When orthorhombic NbCoAs [Pnma] is calculated with r2SCAN meta-GGA, the bulk modulus B is 213 GPa.